crystal, symmetry, case, functional, remark, result, measured
hexagonal boron nitride (BN), P63/mmc, -, DFT (r2SCAN), -, formation energy -1.38 eV per atom, "formation enthalpy -59.97 kcal/mol (hexagonal, 298 K, fluorine combustion calorimetry)"
orthorhombic AlZnTl2LiS4, C222, -, hybrid DFT (HSE06), -, calculated band-gap energy 2.53 eV, -
tetragonal Ru3Ta2Ac, P4/mmm, -, DFT (r2SCAN), -, formation energy -0.27 eV per atom, -
rhombohedral Cd2Ba6As2S5, R-3m, -, DFT (r2SCAN), -, V/N 31.3 Å3/atom, -
Ba4Sm2Cu5NbO14, P4/mbm, (100) surface, DFT (r2SCAN), 4f levels left out, VBM depth below vacuum 4.92 eV, -
ThAl3, Pm-3m, (210) surface, DFT (r2SCAN), perhaps lowered by a distortion, E_surf 0.98 J m⁻², -
orthorhombic LiBN, Immm, (100) face, r2SCAN+rVV10, -, E_surf 0.75 J m⁻², -
triclinic V4Co3CaO12, P1, -, r2SCAN+U, -, calculated density 5.11 g cm⁻³; decomposition energy ΔEd (compound minus competing phases) 57 meV atom⁻¹, -
monoclinic Zr10Lu12GeSiO42, Cm, (010) face, DFT (r2SCAN), -, E_surf 1.37 J m⁻², -
Co3IrB4, Pm, "(012) surface, slab: large", DFT (r2SCAN), -, r²SCAN adsorption energy of H2O -0.60 eV; r²SCAN adsorption energy of NH3 -1.13 eV; H2O adsorption energy minus NH3 adsorption energy with the r2SCAN meta-GGA functional 0.53 eV, -
monoclinic nickel dinitrate (Ni(NO3)2), P21/c, (010) face, r2SCAN+U+rVV10, -, E_surf 0.51 J m⁻², -
RaSmCdPSe2, Pnma, -, r2SCAN+rVV10, -, calculated density 6.61 g cm⁻³; decomposition energy ΔEd (compound minus competing phases) 38 meV atom⁻¹, -